Calculated properties

La2AuGe (space group P21/m)
functional: DFT-r2SCAN
unit-cell parameter a: 6.152 Å
b-axis lattice constant: 4.506 Å
unit cell dimension c: 8.609 Å

cubic Y-Au-Ag-Al compound YAuAgAl (space group F-43m, #216), (110) surface, 4.8 Å film
functional: DFT-r2SCAN
vacuum work function: 3.4 eV

orthorhombic ordered K<sub>0.5</sub>Na<sub>0.5</sub>C (space group Pnma, #62)
functional: SCAN+rVV10
remark: doubtful
conduction-band effective mass: 1.41 mₑ

NbPtGe (space group P-6m2), (11-20) surface, 10.8 Å film
functional: DFT (LDA)
DOS near E<sub>F</sub> (about ±0.2 eV): 0.689 states/eV per atom

Hf3Ta2Se10 (space group C2/m), sheet, 1 layer
functional: optB88-vdW
remark: doubtful: it includes the strain energy of another functional's geometry
formation energy: -1.1 eV atom⁻¹

PtSSe<sub>3</sub>Zr, Y<sub>Zr</sub> defect in a sheet, 1 in 6
functional: BLYP
remark: doubtful
vacuum work function: 5.4 eV

CdInPSe (space group R3m), (11-20) surface, 6.3 Å film
functional: DFT-HSE06
calculated min. direct gap: 1.962 eV

rhombohedral Mg-Au-Cu-Al compound MgAu<sub>4</sub>CuAl<sub>2</sub> (space group R-3m, #166)
functional: HSEsol
remark: doubtful
DOS near E<sub>F</sub> (about ±0.4 eV): 0.206 states/eV per atom

orthorhombic BaBiCdPSr (space group Cmc2<sub>1</sub>, #36), (010) surface, 17.0 Å film
functional: DFT-r2SCAN
E<sub>surf</sub>: 0.8 J m-2

rhombohedral Al<sub>3</sub>B<sub>4</sub>O<sub>12</sub>Tb (space group R32, #155), Cl<sub>O</sub> defect (site 1 of 3), 1 in 24
functional: DFT-PBEsol
unit-cell parameter a: 9.493 Å
unit cell dimension c: 7.332 Å
average distance from the impurity site to its closest neighbour: 1.836 Å
volumetric strain based on volume per atom: 4.573 %

rhombohedral Y-Pd-Al compound Y<sub>3</sub>Pd<sub>2</sub>Al<sub>7</sub> (space group R-3m, #166)
functional: DFT-HSE06
formation energy: -0.8 eV atom⁻¹

rhombohedral BiCsSTe (space group R3m, #160), V<sub>Te</sub><sup>0</sup> defect, 28-atom cell, from the pure elements
functional: PET-MAD-S 1.6+D3(BJ) (machine-learned potential)
formation energy E<sub>f</sub>: 2.2 eV

tetragonal ordered Hf<sub>0.5</sub>Ti<sub>0.25</sub>Zr<sub>0.25</sub>O<sub>2</sub> (space group I-4, #82)
functional: MACE-MPA-0 (machine-learned potential)
cell volume per atom: 11 Å3/atom

monoclinic PbTiO<sub>3</sub> (lead titanium oxide) (space group C2/m, #12), (010) surface, 3.8 Å film
functional: SevenNet-0 (machine-learned potential)
E<sub>surf</sub>: 0.2 J m-2

orthorhombic CGeTi<sub>3</sub> (space group Cmcm, #63)
functional: r²SCAN+SOC
DOS near E<sub>F</sub> (about ±0.2 eV): 0.594 states/eV per atom

monoclinic CNb<sub>6</sub>P<sub>2</sub> (space group C2/m, #12)
functional: DFT-PBEsol
cell volume per atom: 15 Å3/atom

monoclinic Ag<sub>2</sub>F<sub>4</sub>ORuS (space group Cm, #8)
functional: SCAN+rVV10
formation energy: -1.1 eV atom⁻¹

Ag4TeO4S (space group P213), P substituting for S, 1 in 4
functional: DFT-PBEsol
substitution energy: -1.9 eV

triclinic ordered Mg<sub>0.5</sub>Hg<sub>0.5</sub>GaAlS<sub>3</sub>Se (space group P1, #1)
functional: DFT-r2SCAN
conduction-band effective mass: 0.23 mₑ

Sr2Au5Al5 (space group Pmmm), Ga substituting for Al (next to 3 Al and 5 Au), 1 in 10
functional: r²SCAN-L
DOS near E<sub>F</sub> (about ±0.4 eV): 0.372 states/eV per atom

MgAg2In (space group Fm-3m)
functional: DFT (LDA)
DOS near E<sub>F</sub> (about ±0.4 eV): 0.245 states/eV per atom

CsRbAuP (space group Amm2), S substituting for P (6-fold site), 1 in 8
functional: DFT-r2SCAN
unit-cell parameter a: 6.424 Å
b-axis lattice constant: 10.61 Å
unit cell dimension c: 7.721 Å
⟨d⟩ from the doped site to its 2 NNs: 2.473 Å
volumetric strain based on volume per atom: -1.511 %

tetragonal Mg-Pt compound MgPt<sub>8</sub> (space group I4/mmm, #139), Ag<sub>Pt</sub> defect (next to 1 Mg and 11 Pt), 1 in 24
functional: DFT (LDA)
DOS near E<sub>F</sub> (about ±0.4 eV): 1.032 states/eV per atom

SrB2MnO6 (space group R-3), Se substituting for O, 1 in 24
functional: DFT-HSE06
substitution energy: 4.7 eV